Calculated properties

1. [Pt(OH)4(H2O)2](aq) + NO3⁻(aq) + H⁺(aq) ⇌ [Pt(NO3)(OH)3(H2O)2](aq) + H2O, ligand, in any protonation state: nitrate: ωB97M-V/SMD//B3LYP-D4 with no outer waters and a literature proton hydration energy (remark: not checked against measurements, and ωB97M-V/SMD's mean absolute error on binding constants is 9.3 log units) log10(K_eq) at T = 25 °C 2.9, standard reaction free energy ΔG° at 25 °C -16.8 kJ mol⁻¹
2. formation of [WO3(C6H5O)(OH)]²⁻ from [WO4]²⁻ and C6H6O in aqueous solution, ligand, in any protonation state: phenolate: LC-ωPBE-D3(BJ)/SMD//B3LYP-D4 with no outer waters (remark: not checked against measurements, and ωB97M-V/SMD's mean absolute error on binding constants is 9.3 log units) log10(K_eq) at T = 25 °C -6.1
3. [AsO2(H3SiO4)(OH)]⁻ + H4SiO4 = [AsO2(H3SiO4)2]⁻ + H2O (aqueous), ligand, in any protonation state: silicate: PBE0-D3(BJ)/SMD//B3LYP-D4 with 12 explicit outer waters (remark: not checked against measurements, and ωB97M-V/SMD's mean absolute error on binding constants is 2.5 log units) log10(K_eq) at T = 25 °C -4.1
4. conversion of [Hf(C2H3O2)(OH)5]²⁻ and C2H4O2 to [Hf(C2H3O2)2(OH)4]²⁻ and H2O in the aqueous phase, ligand, in any protonation state: acetate: r2SCAN-D4/SMD//B3LYP-D4 with 12 explicit outer waters (remark: not checked against measurements, and ωB97M-V/SMD's mean absolute error on binding constants is 2.5 log units) log10(K_eq) at T = 25 °C 3.8
5. the aqueous equilibrium [Pt(OH)4(H2O)2] + C2H4O2 ⇌ [Pt(C2H3O2)(OH)3(H2O)2] + H2O, ligand, in any protonation state: acetate: ωB97M-V/C-PCM//B3LYP-D4 with no outer waters (remark: not checked against measurements, and ωB97M-V/SMD's mean absolute error on binding constants is 9.3 log units) log10(K_eq) at T = 25 °C 7.3
6. the aqueous equilibrium [WO3(H3SiO4)]⁻ + H4SiO4 ⇌ [WO2(H3SiO4)2(OH)]⁻, ligand, in any protonation state: silicate: DLPNO-CCSD(T)/CBS//B3LYP-D4 plus ωB97M-V/SMD solvation with no outer waters (remark: not checked against measurements, and ωB97M-V/SMD's mean absolute error on binding constants is 9.3 log units) log10(K_eq) at T = 25 °C -2.1
7. [MoO2(C2H2O4)(C2O4)(OH)]⁻ + C2H2O4 = [MoO2(C2HO4)(C2H2O4)(C2O4)]⁻ + H2O (aqueous), ligand, in any protonation state: oxalate: PBE0-D3(BJ)/SMD//B3LYP-D4 with no outer waters (remark: not checked against measurements, and ωB97M-V/SMD's mean absolute error on binding constants is 9.3 log units) log10(K_eq) at T = 25 °C -2.8
8. [Hf(H3SiO4)(OH)(H2O)5]²⁺(aq) + H4SiO4(aq) ⇌ [Hf(H3SiO4)2(H2O)6]²⁺(aq), ligand, in any protonation state: silicate: PBE0-D3(BJ)/SMD//B3LYP-D4 with 12 explicit outer waters (remark: not checked against measurements, and ωB97M-V/SMD's mean absolute error on binding constants is 2.5 log units) log10(K_eq) at T = 25 °C 0.4
9. aqueous-phase ligand exchange between [Zr(OH)4(H2O)2] and C7H6O2 yielding [Zr(C7H5O2)(OH)3(H2O)2] + H2O, ligand, in any protonation state: benzoate: LC-ωPBE-D3(BJ)/SMD//B3LYP-D4 with no outer waters (remark: not checked against measurements, and ωB97M-V/SMD's mean absolute error on binding constants is 9.3 log units) log10(K_eq) at T = 25 °C 6.4
10. aqueous-phase reaction [TiO(H2O)5]²⁺ + C2H8O7P2 → [Ti(C2H8O7P2)(OH)2(H2O)2]²⁺ + 2 H2O, ligand, in any protonation state: 1-hydroxyethane-1,1-diphosphonate: r2SCAN-D4/SMD//B3LYP-D4 with no outer waters (remark: not checked against measurements, and ωB97M-V/SMD's mean absolute error on binding constants is 9.3 log units) log10(K_eq) at T = 25 °C 3.6
11. reaction [Hf(C6H4O2)(OH)4]²⁻ + C6H6O2 ⇌ [Hf(C6H4O2)2(OH)2]²⁻ + 2 H2O in aqueous solution, ligand, in any protonation state: catecholate: PBE0-D3(BJ)/SMD//B3LYP-D4 with no outer waters (remark: not checked against measurements, and ωB97M-V/SMD's mean absolute error on binding constants is 9.3 log units) log10(K_eq) at T = 25 °C 10.3